Computed values

Task: estimate the r2SCAN result for AgCd2GaS4 [P2].
Answer: net magnetic moment μ 0.0 μ_B/atom

Task: estimate the r2SCAN result for La1 O1 Sn1 [P4/nmm].
Answer: net magnetic moment μ 0.0 μ_B/atom